Relaxed structures from a DFT study of the step NH3(g) → NH2* + H* (at neighbouring atoms of two dimers in one row (bare Ge and bare Ge)) on clean Si(001)-2×1

They can include metastable forms, forms that only their symmetry keeps from distorting, and reference structures, such as a clean host or a free molecule. Many lattices were held, and may come from another functional. Learned potentials proposed many of the starting structures, and made any amorphous part.

A slab (2 Ge, 35 H, 1 N and 110 Si atoms), relaxed in r2SCAN+rVV10 with the first 64 atoms held:
148
Lattice="15.3748 0 0 0 15.3748 0 0 0 21" pbc="T T F"
H 1.922 0.789 4.75
H 5.766 0.789 4.75
H 9.609 0.789 4.75
H 13.453 0.789 4.75
H 1.922 3.055 4.75
H 5.766 3.055 4.75
H 9.609 3.055 4.75
H 13.453 3.055 4.75
H 1.922 4.633 4.75
H 5.766 4.633 4.75
H 9.609 4.633 4.75
H 13.453 4.633 4.75
H 1.922 6.899 4.75
H 5.766 6.899 4.75
H 9.609 6.899 4.75
H 13.453 6.899 4.75
H 1.922 8.476 4.75
H 5.766 8.476 4.75
H 9.609 8.476 4.75
H 13.453 8.476 4.75
H 1.922 10.742 4.75
H 5.766 10.742 4.75
H 9.609 10.742 4.75
H 13.453 10.742 4.75
H 1.922 12.32 4.75
H 5.766 12.32 4.75
H 9.609 12.32 4.75
H 13.453 12.32 4.75
H 1.922 14.586 4.75
H 5.766 14.586 4.75
H 9.609 14.586 4.75
H 13.453 14.586 4.75
Si 1.922 1.922 5.718
Si 5.766 1.922 5.718
Si 9.609 1.922 5.718
Si 13.453 1.922 5.718
Si 1.922 5.766 5.718
Si 5.766 5.766 5.718
Si 9.609 5.766 5.718
Si 13.453 5.766 5.718
Si 1.922 9.609 5.718
Si 5.766 9.609 5.718
Si 9.609 9.609 5.718
Si 13.453 9.609 5.718
Si 1.922 13.453 5.718
Si 5.766 13.453 5.718
Si 9.609 13.453 5.718
Si 13.453 13.453 5.718
Si 0 1.922 7.077
Si 3.844 1.922 7.077
Si 7.687 1.922 7.077
Si 11.531 1.922 7.077
Si 0 5.766 7.077
Si 3.844 5.766 7.077
Si 7.687 5.766 7.077
Si 11.531 5.766 7.077
Si 0 9.609 7.077
Si 3.844 9.609 7.077
Si 7.687 9.609 7.077
Si 11.531 9.609 7.077
Si 0 13.453 7.077
Si 3.844 13.453 7.077
Si 7.687 13.453 7.077
Si 11.531 13.453 7.077
Si 3.899 0.004 8.422
Si 11.588 -0.001 8.432
Si 15.358 0.002 8.429
Si 3.861 3.843 8.435
Si 7.628 3.844 8.434
Si 11.543 3.841 8.436
Si 15.31 3.843 8.43
Si 3.909 7.685 8.426
Si 7.681 7.693 8.446
Si 11.588 7.691 8.439
Si 15.362 7.685 8.431
Si 3.86 11.531 8.43
Si 7.632 11.529 8.432
Si 11.551 11.53 8.431
Si 15.314 11.531 8.426
Si 7.667 15.373 8.431
Si 1.95 0.003 9.685
Si 9.633 0.002 9.695
Si 1.889 3.845 9.687
Si 9.58 3.855 9.7
Si 1.957 7.684 9.684
Si 9.647 7.695 9.727
Si 1.893 11.53 9.685
Si 9.589 11.509 9.693
Si 5.78 0.016 9.87
Si 13.482 0.009 9.879
Si 13.424 3.843 9.885
Si 5.738 3.852 9.889
Si 5.788 7.676 9.882
Si 13.486 7.676 9.881
Si 5.739 11.528 9.88
Si 13.431 11.526 9.88
Si 1.918 1.923 11.012
Si 9.603 1.921 11.023
Si 1.922 5.766 11.015
Si 9.589 5.763 11.037
Si 1.923 9.607 11.007
Si 9.611 13.436 10.994
Si 1.918 13.454 11.006
Si 9.599 9.629 11.066
Si 5.759 1.927 11.292
Si 13.449 1.924 11.295
Si 5.783 5.764 11.307
Si 13.446 5.759 11.295
Si 5.748 9.602 11.277
Si 13.47 9.599 11.278
Si 5.727 13.469 11.258
Si 13.47 13.458 11.271
Si 3.733 1.82 12.544
Si 11.42 1.828 12.548
Si 0.101 2.029 12.547
Si 0.101 5.657 12.545
Si 7.812 5.704 12.549
Si 3.745 5.873 12.541
Si 3.734 9.499 12.541
Si 7.759 9.568 12.522
Si 0.112 9.708 12.539
Si 0.108 13.348 12.541
Si 7.755 13.466 12.476
Si 3.726 13.567 12.544
Si 11.444 13.562 12.509
Si 7.775 2.059 12.561
Si 11.424 5.87 12.551
Si 11.479 9.448 12.569
Si 0.988 0.003 13.279
Si 8.694 0.06 13.27
Si 2.854 3.85 13.279
Si 10.522 3.857 13.276
Si 0.989 7.68 13.285
Si 2.853 11.53 13.271
Si 10.755 11.5 13.3
Ge 8.368 11.531 13.736
Ge 8.463 7.668 13.809
Si 3.212 0.006 14.004
Si 0.629 3.844 14.001
Si 8.3 3.873 13.982
Si 3.219 7.685 14.001
Si 10.944 7.66 14.036
Si 0.629 11.528 13.992
Si 10.915 15.368 13.986
H 8.013 11.592 15.225
H 6.748 7.7 15.544
N 7.751 7.862 15.522
H 8.178 7.215 16.178

A slab (2 Ge, 35 H, 1 N and 110 Si atoms), relaxed in rev-vdW-DF2 with the first 64 atoms held:
148
Lattice="15.3748 0 0 0 15.3748 0 0 0 21" pbc="T T F"
H 1.922 0.789 4.75
H 5.766 0.789 4.75
H 9.609 0.789 4.75
H 13.453 0.789 4.75
H 1.922 3.055 4.75
H 5.766 3.055 4.75
H 9.609 3.055 4.75
H 13.453 3.055 4.75
H 1.922 4.633 4.75
H 5.766 4.633 4.75
H 9.609 4.633 4.75
H 13.453 4.633 4.75
H 1.922 6.899 4.75
H 5.766 6.899 4.75
H 9.609 6.899 4.75
H 13.453 6.899 4.75
H 1.922 8.476 4.75
H 5.766 8.476 4.75
H 9.609 8.476 4.75
H 13.453 8.476 4.75
H 1.922 10.742 4.75
H 5.766 10.742 4.75
H 9.609 10.742 4.75
H 13.453 10.742 4.75
H 1.922 12.32 4.75
H 5.766 12.32 4.75
H 9.609 12.32 4.75
H 13.453 12.32 4.75
H 1.922 14.586 4.75
H 5.766 14.586 4.75
H 9.609 14.586 4.75
H 13.453 14.586 4.75
Si 1.922 1.922 5.718
Si 5.766 1.922 5.718
Si 9.609 1.922 5.718
Si 13.453 1.922 5.718
Si 1.922 5.766 5.718
Si 5.766 5.766 5.718
Si 9.609 5.766 5.718
Si 13.453 5.766 5.718
Si 1.922 9.609 5.718
Si 5.766 9.609 5.718
Si 9.609 9.609 5.718
Si 13.453 9.609 5.718
Si 1.922 13.453 5.718
Si 5.766 13.453 5.718
Si 9.609 13.453 5.718
Si 13.453 13.453 5.718
Si 0 1.922 7.077
Si 3.844 1.922 7.077
Si 7.687 1.922 7.077
Si 11.531 1.922 7.077
Si 0 5.766 7.077
Si 3.844 5.766 7.077
Si 7.687 5.766 7.077
Si 11.531 5.766 7.077
Si 0 9.609 7.077
Si 3.844 9.609 7.077
Si 7.687 9.609 7.077
Si 11.531 9.609 7.077
Si 0 13.453 7.077
Si 3.844 13.453 7.077
Si 7.687 13.453 7.077
Si 11.531 13.453 7.077
Si 3.899 0.004 8.435
Si 11.589 -0.001 8.444
Si 15.359 0.002 8.44
Si 3.861 3.844 8.446
Si 7.628 3.845 8.448
Si 11.543 3.841 8.447
Si 15.309 3.843 8.442
Si 3.909 7.685 8.439
Si 15.362 7.685 8.442
Si 3.861 11.531 8.442
Si 7.633 11.529 8.445
Si 11.551 11.53 8.443
Si 15.315 11.531 8.439
Si 7.668 15.373 8.443
Si 7.681 7.693 8.457
Si 11.588 7.69 8.451
Si 1.948 0.003 9.71
Si 9.632 0.002 9.72
Si 1.89 3.845 9.712
Si 9.582 3.857 9.725
Si 1.955 7.684 9.709
Si 1.894 11.53 9.711
Si 9.591 11.507 9.719
Si 9.646 7.694 9.751
Si 5.782 0.017 9.889
Si 13.484 0.01 9.897
Si 13.423 3.845 9.904
Si 5.737 3.853 9.909
Si 5.789 7.675 9.903
Si 13.487 7.675 9.899
Si 5.739 11.526 9.899
Si 13.429 11.526 9.9
Si 1.918 1.923 11.048
Si 1.923 9.606 11.044
Si 9.61 13.435 11.033
Si 1.918 13.454 11.042
Si 9.604 1.923 11.059
Si 1.922 5.766 11.052
Si 9.589 5.765 11.074
Si 9.597 9.627 11.105
Si 5.76 1.927 11.318
Si 13.449 1.925 11.321
Si 5.785 5.763 11.337
Si 13.444 5.759 11.323
Si 5.748 9.6 11.306
Si 13.467 9.599 11.304
Si 5.725 13.469 11.284
Si 13.47 13.459 11.297
Si 7.749 13.471 12.52
Si 3.739 1.811 12.588
Si 11.427 1.82 12.593
Si 0.096 2.039 12.591
Si 7.771 2.071 12.604
Si 0.095 5.647 12.589
Si 7.81 5.694 12.596
Si 3.75 5.882 12.586
Si 11.428 5.882 12.598
Si 11.48 9.433 12.612
Si 3.739 9.488 12.586
Si 7.754 9.561 12.57
Si 0.105 9.716 12.582
Si 0.102 13.339 12.585
Si 3.731 13.576 12.589
Si 11.449 13.577 12.553
Si 0.989 0.003 13.324
Si 8.702 0.068 13.318
Si 2.852 3.85 13.324
Si 10.519 3.856 13.321
Si 0.99 7.68 13.331
Si 2.851 11.529 13.315
Si 10.762 11.503 13.351
Ge 8.36 11.532 13.797
Ge 8.469 7.659 13.876
Si 3.229 0.006 14.093
Si 0.611 3.844 14.089
Si 8.283 3.873 14.071
Si 3.235 7.684 14.09
Si 10.973 7.659 14.136
Si 0.61 11.527 14.079
Si 10.939 15.371 14.078
H 8.004 11.597 15.301
H 6.714 7.706 15.601
N 7.727 7.867 15.591
H 8.148 7.221 16.266

A slab (2 Ge, 35 H, 1 N and 110 Si atoms), relaxed in PBEsol with the first 64 atoms held:
148
Lattice="15.3748 0 0 0 15.3748 0 0 0 21" pbc="T T F"
H 1.922 0.789 4.75
H 5.766 0.789 4.75
H 9.609 0.789 4.75
H 13.453 0.789 4.75
H 1.922 3.055 4.75
H 5.766 3.055 4.75
H 9.609 3.055 4.75
H 13.453 3.055 4.75
H 1.922 4.633 4.75
H 5.766 4.633 4.75
H 9.609 4.633 4.75
H 13.453 4.633 4.75
H 1.922 6.899 4.75
H 5.766 6.899 4.75
H 9.609 6.899 4.75
H 13.453 6.899 4.75
H 1.922 8.476 4.75
H 5.766 8.476 4.75
H 9.609 8.476 4.75
H 13.453 8.476 4.75
H 1.922 10.742 4.75
H 5.766 10.742 4.75
H 9.609 10.742 4.75
H 13.453 10.742 4.75
H 1.922 12.32 4.75
H 5.766 12.32 4.75
H 9.609 12.32 4.75
H 13.453 12.32 4.75
H 1.922 14.586 4.75
H 5.766 14.586 4.75
H 9.609 14.586 4.75
H 13.453 14.586 4.75
Si 1.922 1.922 5.718
Si 5.766 1.922 5.718
Si 9.609 1.922 5.718
Si 13.453 1.922 5.718
Si 1.922 5.766 5.718
Si 5.766 5.766 5.718
Si 9.609 5.766 5.718
Si 13.453 5.766 5.718
Si 1.922 9.609 5.718
Si 5.766 9.609 5.718
Si 9.609 9.609 5.718
Si 13.453 9.609 5.718
Si 1.922 13.453 5.718
Si 5.766 13.453 5.718
Si 9.609 13.453 5.718
Si 13.453 13.453 5.718
Si 0 1.922 7.077
Si 3.844 1.922 7.077
Si 7.687 1.922 7.077
Si 11.531 1.922 7.077
Si 0 5.766 7.077
Si 3.844 5.766 7.077
Si 7.687 5.766 7.077
Si 11.531 5.766 7.077
Si 0 9.609 7.077
Si 3.844 9.609 7.077
Si 7.687 9.609 7.077
Si 11.531 9.609 7.077
Si 0 13.453 7.077
Si 3.844 13.453 7.077
Si 7.687 13.453 7.077
Si 11.531 13.453 7.077
Si 3.903 0.004 8.421
Si 11.592 -0.001 8.433
Si 15.359 0.002 8.427
Si 3.86 3.844 8.434
Si 7.622 3.844 8.435
Si 11.541 3.841 8.435
Si 15.303 3.843 8.43
Si 3.915 7.685 8.426
Si 7.683 7.693 8.446
Si 11.593 7.69 8.439
Si 15.363 7.685 8.43
Si 3.861 11.531 8.43
Si 7.627 11.529 8.432
Si 11.551 11.529 8.43
Si 15.308 11.531 8.427
Si 7.668 15.373 8.43
Si 1.951 0.003 9.684
Si 9.634 0 9.696
Si 1.886 3.845 9.686
Si 9.577 3.856 9.701
Si 1.959 7.684 9.683
Si 9.65 7.697 9.727
Si 1.891 11.53 9.684
Si 9.587 11.506 9.692
Si 5.784 0.018 9.869
Si 13.486 0.01 9.878
Si 13.418 3.844 9.885
Si 5.733 3.854 9.89
Si 5.794 7.675 9.883
Si 13.49 7.675 9.881
Si 5.736 11.525 9.881
Si 13.425 11.526 9.882
Si 1.917 1.923 11.015
Si 9.602 1.921 11.026
Si 1.922 5.766 11.018
Si 9.591 5.764 11.041
Si 1.922 9.606 11.01
Si 9.61 13.432 10.997
Si 1.918 13.454 11.009
Si 9.601 9.63 11.074
Si 5.758 1.927 11.287
Si 13.448 1.925 11.291
Si 5.787 5.765 11.307
Si 13.444 5.759 11.293
Si 5.748 9.598 11.277
Si 13.469 9.598 11.275
Si 5.721 13.47 11.251
Si 13.47 13.46 11.266
Si 3.736 1.804 12.542
Si 11.423 1.811 12.548
Si 0.097 2.047 12.546
Si 0.098 5.638 12.544
Si 3.749 5.891 12.538
Si 3.736 9.48 12.54
Si 7.758 9.559 12.529
Si 0.109 9.724 12.538
Si 0.104 13.331 12.539
Si 7.748 13.467 12.47
Si 3.727 13.586 12.545
Si 11.447 13.586 12.505
Si 7.77 2.081 12.559
Si 7.814 5.693 12.554
Si 11.427 5.884 12.555
Si 11.481 9.426 12.571
Si 1 0.004 13.231
Si 8.713 0.072 13.222
Si 2.84 3.852 13.23
Si 10.505 3.855 13.226
Si 1.002 7.678 13.239
Si 2.84 11.53 13.221
Si 10.742 11.501 13.241
Ge 8.371 11.533 13.727
Ge 8.471 7.658 13.822
Si 3.209 0.008 14.031
Si 0.631 3.844 14.028
Si 8.301 3.874 14.009
Si 3.215 7.684 14.027
Si 0.631 11.528 14.017
Si 10.917 15.369 14.018
Si 10.948 7.657 14.069
H 8.053 11.598 15.232
N 7.766 7.851 15.537
H 6.756 7.676 15.568
H 8.214 7.212 16.201
